DFT results

elementary step CH2CHCH* + * → CH2CHC* + H* on Ru(0001) / r2SCAN+rVV10//rev-vdW-DF2 (remark: not checked against measurements) / reaction energy for separately adsorbed reactants and products: -0.40 eV